crystal & space group & case & method & result \\
\hline
diamond cubic Si & Fd-3m & Bi on Si's site next to S on Si's site & r²SCAN & transition level above valence band (+1/0) 0.70 eV \\
CdZn4Te4Se & Imm2 & Se vacancy, in the growth that favours it most & r2SCAN+rVV10 with HSE06 band edges & formation energy with Fermi level at valence band top (charge +2) 0.52 eV; formation energy with Fermi level at valence band top (charge +1) 1.44 eV; formation energy with Fermi level at valence band top (charge 0) 1.45 eV; formation energy with Fermi level at valence band top (charge -1) 3.08 eV; formation energy with Fermi level at valence band top (charge -2) 4.74 eV; formation energy with Fermi level at valence band top (charge -3) 7.51 eV \\